First-principles data

Within HSE06 (relaxed in HSE06), O interstitial in amorphous In-Zn-O (In:Zn = 2:1) (Fermi level at the CBM, chemical potential set by ½O2, site forming a peroxide-type O–O dimer in the 0 charge state, with In neighbors at 2.17 and 2.18 Å from one atom and 2.14 and 2.26 Å from the other) (remark: a learned potential made the glass; not checked against measurements, and a related check on crystals missed; one site in one model) is found to have an E_form, charge state -1 of 0.47 eV and an E_form, charge state -2 of -0.50 eV.

the Σ59 (7-13)[11-2] symmetric tilt grain boundary in rock-salt TiN was studied in GGA-PBEsol (remark: not checked against measurements), where its W_sep (work of separation) equals 2.43 J/m^2.

The band of the C-C stretch of CH3 bonded to C (mixed with the N-C stretch of CH3 bonded to N; rock of CH3 bonded to C; the lower in wavenumber of 2 such; one mode per cell) at the reacting site after the step O-H* + Hf(NEtMe)4 → O-Hf(NEtMe)3* + HNEtMe on Ge(100)-(2×1) with 0.5 ML OH and 0.5 ML H (one of each on every dimer, OH all on one side of the row) (1.3 nm² per periodic cell) was studied in rev-vdW-DF2 (remark: the product may have lower forms), where its harm. freq. equals 978 cm⁻¹.

Au on Si's site next to N on Si's site in diamond cubic Si (Fd-3m) (charge -1, spin 1/2, about Cs symmetry, nucleus: Si with 4 Si at 2.36 to 2.37 Å, 5.9 Å from the atom with the most spin, mean of 2 alike) was studied in r2SCAN on HSE06 geometries (remark: the isotropic part lacks core polarization), where its A_iso(²⁹Si) equals -35.8 MHz and its ²⁹Si dipolar hyperfine coupling T (A∥ = a_iso + 2T) equals -4.11 MHz.

the second transition state in the aqueous cleavage of the Sb-O bond of Sb(OH)2-OSb(OH)2 (a cluster model of the native oxide of a III-V compound of Sb) by OH⁻ (3 further explicit waters, etchant at 1 mol/L, associative path; at this point: Sb-O forms and Sb-O breaks) was studied in ωB97M-V/SMD//B3LYP-D4, where its Sb(central)–O(leaving) Wiberg index equals 0.03, its intrinsic atomic orbital (IAO) charge on the Sb center equals 1.59 e and its intrinsic atomic orbital (IAO) charge of the departing oxygen equals -1.06 e.

An O atom (bonded to 2 In and 1 Ga; 3.90 Å from the defect) at an O vacancy (charge 0; the missing O was bonded to 2 In, 1 Ga and 1 Zn; nearest metals Zn at 1.8 Å, In at 1.9 Å, In at 2.7 Å, Ga at 3.3 Å and Ga at 3.5 Å) in amorphous InGaZnO4 cooled from the melt at 270 K/ps was studied in r²SCAN (remark: such values missed their lab check; a learned potential made the glass; includes a lasting rearrangement of the glass), where its ¹⁷O C_Q equals 4.12 MHz and its EFG asymmetry parameter η equals 0.67.

Within HSE, a W interstitial in hafnon (HfSiO4) (remark: a lower state may be missing; this method missed its lab check) is found to have an upper limit of the stable charge-state range of 6 e and a lowest stable charge state q of -4 e.

MoCl5 adsorbed on a full inhibitor layer of (dimethylamino)trimethylsilane (bound by SiMe3(NMe2) → SiC5H14N* + ½ H2; 2.0 per nm²), less one molecule per cell, on bare Mo(110) slab (in-plane cell area 1.54 nm²) was studied in rev-vdW-DF2//r2SCAN+rVV10 (remark: not checked against measurements), where its molecular adsorption energy (negative if bound) equals -6.75 eV.

Within r2SCAN on HSE06 geometries, the complex formed by Mg incorporated on the Al sublattice and a missing O atom in α-Al2O3 (R-3c, rhombohedral) (charge 0, spin 1/2, about C1 symmetry, nucleus: O with 4 Al at 1.87 to 1.99 Å, 1.94 Å from the atom with the most spin) is found to have a C_Q(¹⁷O) of 1.72 MHz and a local spin population from Voronoi analysis of 0.035 electrons.

the (323) twin grain boundary in C11b WSi2 was studied in GGA-PBEsol (remark: not checked against measurements), where its E_GB equals 1.615 J/m^2.

Within rev-vdW-DF2, gaseous Hf(C9H13)(C5H5)Cl2 (C9H13 has SMILES CCCCc1ccc[cH-]1) (from the crystal with space group Pna21, 4 formula units per primitive cell, hypothetical packing copied from the Zr analogue) is found to have a net dipole moment of 3.96 D, a d_avg(Hf–Cl) of 2.401 Å and a d_avg(Hf–C) of 2.507 Å.

Si on N's site in YAl3N4 (Cm) (an ordered alloy, on the 2a site with 4 Al neighbours at a mean 2.02 Å) was studied in r²SCAN (remark: a lower state may be missing), where its number of unpaired electrons (q = -1) equals 0.0.

The reaction [C4H9O3P]H* + Mo(NtBu)2(NMe2)2 → [C4H9O3P]Mo(NtBu)2(NMe2)* + HNMe2 (Mo(NtBu)2(NMe2)2 = bis(tert-butylimido)bis(dimethylamido)molybdenum) at a full inhibitor layer of butylphosphonic acid (bound by BuPO3H2 + OH* → PC4H10O3* + H2O; 3.4 per nm²), less one molecule per cell, on non-crystalline SiO2 with 4.1 surface OH groups per square nanometer (1.45 nm² supercell, gas pressure 10 Pa) was studied in transition-state theory on r2SCAN+rVV10 (remark: not checked against measurements; a chelated product may be lower; a lower path may exist; from a constrained structure, not a true saddle; one patch of a glass that a learned potential made; the slab has a lower form; the top may be a constrained point on the way into the layer; with estimated vibrations), where its lg(k_rev/s⁻¹), T = 250 °C equals -0.1.

Within PBEsol on r2SCAN geometries, Ru on Ni's site in amorphous Ni50Ta50 (mean over sites) (remark: not checked against measurements; a learned potential made the glass; only 2 sites gave a value; sites were chosen for an easy hop of the host's atom) is found to have a vacancy binding energy, E_b, with a neighbouring Ni vacancy (positive if attractive) of 0.24 eV and a barrier to jump into a neighbouring Ni vacancy of 1.38 eV.

Pd incorporated on the Ga sublattice in cubic GaAs (q = -1, defect density 1×10²⁰ cm⁻³, without phonon-carrier scattering) was studied in HSE06 (partly with r2SCAN force constants) + T-matrix and Boltzmann transport (remark: the same calculation in r2SCAN missed its lab check on dopants that give free carriers; rough, as its electronic state depends on the k-points; rough, as an atom is too loosely held to be harmonic; the force constants are rough), where its κ_lat at 300 K with the defects modeled as pure mass disorder equals 40.9 W/m-K.

Within rev-vdW-DF2, CH2CC* dissociation to CH2* and C2* on the silicon-terminated hexagonal MoSi2(10-11) surface (remark: the surface itself rearranges; the barrier may be too low, as DFT didn't follow the whole path) is found to have a d_TS(C–C) of the breaking bond of 2.15 Å, an imaginary frequency of the transition state (magnitude, rigid slab) of 106 cm⁻¹, a Bader charge on the adsorbate in the transition state (net) of -2.71 e and an E_ZPE(TS) − E_ZPE(IS) of -0.09 eV.

Within r2SCAN + T-matrix and Boltzmann transport, Sn on Si's site in 4H-SiC (P63mc) (4H polytype, hexagonal (h) Si site, neutral, 1e20 defects/cm³, averaged over directions) (remark: this method missed its lab check) is found to have a κ_lat(200 K) of 256 W/m-K, a κ_lat(400 K) of 127 W/m-K and a κ_lat(600 K) of 88.2 W/m-K.

Within DD-r2SCAN, Hg incorporated on the Si sublattice in β-Si3N4 (P63/m, hexagonal) (most stable configuration of each charge state) (remark: the supercell may bias an open shell's anisotropy; not checked against measurements) is found to have a lowest principal elastic dipole moment at charge 0 (positive sign: defect expands the lattice) of 17.6 eV, a P_2 (q = 0), elastic dipole tensor eigenvalue with P_1 ≤ P_2 ≤ P_3 (positive for expansion) of 29.8 eV and a largest principal value of the elastic dipole tensor in charge state 0 (positive for lattice expansion) of 33.4 eV.

Within PBE0-D3(BJ)//ωB97X-D3(BJ), gaseous IrOCl4 (name: tetrachlorooxoiridium) (remark: not checked against measurements) is found to have an adiabatic IP (cation undergoes rearrangement) of 10.16 eV, a vertical electron affinity of 4.02 eV, an AEA of 4.54 eV and a vertical detachment energy of the anion of 4.93 eV.

Within r2SCAN on r2SCAN+rVV10 geometries, an O atom (in OH; bonded to H, and to 2 Ir of the surface; donating an H bond to O) of reacted H2O2 (split into 2 × OH (on Ir)) on (111) surface of iridium with 25% of its fcc hollows occupied by oxygen in a 2×2 superstructure (areal coverage of 0.98 per square nanometer) (remark: other products may be lower) is found to have a ground-state Bader charge of O of -0.98 e, a Bader atomic charge q(O) in the core-hole final state, hole charge counted of -0.73 e and an adsorbate's uptake of Bader electrons in response to core ionisation (overstates the charge transfer) of 0.70.

A Si dangling bond (backed by three Si, a centre of the Pb family) near the interface of SiO2 on Si0.75Ge0.25(110) strained to the silicon lattice (0.9 Å into the Si0.75Ge0.25 from interface 1, total charge +1, reaction: Si-H + H in a bond of the channel → bare Si + H2) was studied in r2SCAN + transition-state theory with a kT/h prefactor (remark: one path at one site in one model; the same calculation in HSE06 missed its lab check), where its log₁₀ of the forward reaction rate (s⁻¹) including zero-point energy at 125 °C equals 2.1, its log₁₀ of the forward reaction rate (s⁻¹) including zero-point energy at 400 °C equals 6.7, its log10 of the ZPE-corrected reverse rate constant in s⁻¹ at 125 °C equals 5.5 and its log10 of the ZPE-corrected reverse rate constant in s⁻¹ at 400 °C equals 8.8.

Within ωB97M-V//ωB97X-D3(BJ), the gas-phase dissociation AlHMeCl⁺ → AlHMe + Cl⁺ (remark: not checked against measurements) is found to have a reaction energy for dissociation at 0 K of 8.43 eV.

columnar-ordered In-substituted wurtzite AlN (In on 25% of cation sites, filled columns parallel to the c axis) (zero stress, Al36In12N48 supercell, lowest-energy unconstrained polarization switching path found for 48 formula units) was studied in r2SCAN+rVV10, where its cell volume per cation at the saddle point equals 23.49 Å³, its c/a ratio at the saddle point equals 1.622 and its theoretical band gap E_g (at the transition state) equals 2.68 eV.

the aqueous cleavage of the Hf-O bond of Hf(OH)3-OHf(OH)3 (a cluster model of HfO2) by HCl (3 further explicit waters, etchant at 1 mol/L, its parts already together, a path on which the metal first binds the new group) was studied in LC-ωPBE-D3(BJ)/SMD//B3LYP-D4 (remark: this method missed its lab check; the metal has fewer neighbors than in many solids, so may react far more easily than its film; the metal may hold too few waters; ωB97M-V's barriers on metals are below measured ones; forms with a further bridge, which can be much lower, were left out), where its effective activation Gibbs energy at 25 °C (maximum rise above the lowest preceding minimum, reactants included) equals 57.2 kJ/mol and its per-bond log10 TST rate (rate in s⁻¹) for 1 M preassociated etchant at T = 25 °C equals 2.8.